Simulation summary

Calculations on a neutral calcium vacancy in tetragonal calcium selenate (I41/a) (24-atom supercell, elemental reference states) with GGA-PBEsol yield an energy of formation of 11.14 eV.

With rVV10, we obtain for the (11-20) surface of trigonal Na3ClI2 (P-3m1) (d_slab = 8.8 Å) a CBM depth below vacuum of 2.73 eV.